{"compound": "ZnWO₄(010) [P2/c]/BaNiO₃(112̄0) [P6₃/mmc]", "method": "r2SCAN+rVV10", "ideal work of separation [J/m²]": 1.14, "minimum atom–atom distance between film and substrate [Å]": 2.10, "interfacial dipole [eV]": 1.15}
{"compound": "P42/mnm Ti2N(110) on Pm-3m CoGa(111)", "method": "r2SCAN+rVV10", "ideal work of separation [J/m²]": 5.29, "minimum atom–atom distance between film and substrate [Å]": 2.22, "contact potential difference [eV]": -1.11}
{"compound": "Cu(100) [Fm3̄m]/GaF₃(011̄2) [R3̄c]", "method": "r2SCAN+rVV10", "minimum atom–atom distance between film and substrate [Å]": 2.22, "interfacial dipole [eV]": -1.37}
{"compound": "ZnS(100) [F4̄3m]/SnO(001) [P4/nmm]", "method": "r2SCAN+rVV10", "ideal work of separation [J/m²]": 0.556, "minimum atom–atom distance between film and substrate [Å]": 2.87, "interfacial dipole [eV]": 1.03}
{"compound": "SiGe(110) [F4̄3m]/SnO(001) [P4/nmm] heterostructure", "method": "r2SCAN+rVV10 with HSE06 band edges", "valence-band edge of SiGe above that of SnO [eV]": 0.0406, "conduction-band edge of SiGe above that of SnO [eV]": 0.807}
{"compound": "NbAu₂(101̄0) [P6/mmm]/CaO(100) [Fm3̄m], lattice match 2", "method": "r2SCAN+rVV10", "remark": "this method failed a lab check: work of separation", "ideal work of separation [J/m²]": 1.31}
{"compound": "Ca₂SiO₄(100) [Pnma]/AlF₃(112̄0) [R3̄c] heterostructure", "method": "r2SCAN+rVV10 with HSE06 band edges", "valence-band edge of Ca₂SiO₄ above that of AlF₃ [eV]": 3.95, "conduction-band edge of Ca₂SiO₄ above that of AlF₃ [eV]": -0.865}
{"compound": "Ni2Ge on Ga2AsSb(110)", "method": "r2SCAN with HSE06 band edges", "remark": "this method failed a lab check: a barrier's change between two contacts on one III–V crystal; this method failed a lab check: a barrier's change between two nitrides or other such compounds on Si or Ge", "Schottky barrier Φn [eV]": 0.0828, "Schottky barrier Φp [eV]": 0.329}
{"compound": "LaSb(100) [Fm3̄m]/KH(100) [Fm3̄m] stack", "method": "r2SCAN+rVV10 with HSE06 band edges", "remark": "this method failed a lab check: a barrier's change between two metals on one substrate", "Schottky barrier Φn [eV]": 1.18, "Schottky barrier Φp [eV]": 3.33}
{"compound": "TiTa₂C₂", "space_group": "R3̄m", "method": "DFT (r2SCAN)", "magnetic moment [Bohr magnetons per atom]": 0.0}
{"compound": "PtSTe/WSSe van der Waals heterostructure", "method": "HSE06 with r2SCAN's spin-orbit shift", "theoretical band gap of WSSe [eV]": 1.90, "theoretical band gap of PtSTe [eV]": 1.23}
{"compound": "Fd-3m Si(110) on Cc Cu2GeSe3(010)", "method": "r2SCAN+rVV10 with HSE06 band edges", "valence-band edge of Si above that of Cu₂GeSe₃ [eV]": -0.412, "conduction-band edge of Si above that of Cu₂GeSe₃ [eV]": 0.220}
{"compound": "Al(111) [Fm3̄m]/AlSb(110) [F4̄3m] stack", "method": "r2SCAN+rVV10 with HSE06 band edges", "remark": "this method failed a lab check: a barrier's change between two metals on one substrate", "Schottky barrier Φn [eV]": 0.921, "Schottky barrier Φp [eV]": 0.633}
{"compound": "P4/nmm Ta2Se(001) on P41212 Ti5Si4(001)", "method": "r2SCAN+rVV10", "ideal work of separation [J/m²]": 1.20, "minimum atom–atom distance between film and substrate [Å]": 2.46, "contact potential difference [eV]": 0.122}
{"compound": "GaP(110) [F4̄3m]/AlInN₂(100) [Pmc2₁] [wurtzite (11-20)] heterostructure", "method": "r2SCAN+rVV10 with HSE06 band edges", "valence-band edge of GaP above that of AlInN₂ [eV]": 0.641, "conduction-band edge of GaP above that of AlInN₂ [eV]": 0.339}
{"compound": "I41/amd YPO4(100) on Fd-3m Si(111)", "method": "r2SCAN+rVV10", "minimum atom–atom distance between film and substrate [Å]": 1.85}